DFT results

r2SCAN+rVV10 gives PbC4O4 [C2/m] a frequency of the softest optical mode at the Brillouin-zone center of -103 1/cm and a highest phonon frequency at Γ with the non-analytical term correction of 1796 1/cm.
r2SCAN gives antiperovskite Mn3NPd [Pm-3m] an rms electron velocity at the Fermi level of 3.38 10⁵ m/s and a difference in squared plasma frequency (majority spin minus minority spin) of 0.0 eV².
r2SCAN+rVV10 gives monoclinic NaP5Si2 [Cm] an atomic volume of 21.6 Å^3/atom.
PBEsol predicts that tetragonal MgSnY [I4/mmm] has an e-ph-limited resistivity at 300 K, minimised over current direction of 17.40 μΩ·cm, a maximum-to-minimum directional resistivity ratio of 2.92, a phonon-limited electrical resistivity at 77 K from the Ziman formula of 3.61 μΩ·cm, a temperature coefficient of the phonon-limited resistivity at 300 K of 0.36 % per K, an electron mean free time in the Drude model at 300 K of 20.8 fs and a PBEsol plasma energy of 3.25 eV.
r2SCAN gives triclinic Hg7O36Sr5Ti12 [P-1] a magnetic moment per atom of 0.00 Bohr magnetons per atom.
r2SCAN predicts that KC8 [P6/mmm] has a heat of formation of -0.05 eV/atom. Measurements on KC8 (Fddd) find a formation enthalpy of -32.5 kJ/mol (from graphite and excess metal).
an independent-particle absorption spectrum (r2SCAN+rVV10, shifted to HSE06's gap) predicts that Rb2Hg3S4 [Ibam] has a birefringence Δn at 589 nm of 0.158, a 589 nm refractive index of 2.42 and a calculated blueshift of the optical absorption onset from the electronic band gap of 0.25 eV.
r2SCAN predicts that rhombohedral CsF3Pb has an electronic part of the relative permittivity at the r²SCAN level of 2.78.
HSE06 predicts that monoclinic BiBr [C2/m] has a calculated Eg of 1.06 eV.
r2SCAN gives orthorhombic BNNb2 [Cmcm] a thermal pressure coefficient at 300 K (r2SCAN) of 5.21 MPa/K.
r2SCAN gives NaHS [R3m] an atomic volume of 16.9 Å^3/atom.
HSE06 gives CdCl2-type Br2Cd a calculated minimum direct energy gap of 4.19 eV. Measurements on Br2Cd (R-3m) find a band gap of 4.5 eV.